Simulation summary

[PBE] double perovskite strontium magnesium tungstate in I4/m, uniaxial [001] strain of +0.8%: atomic volume = 13 Å³ per atom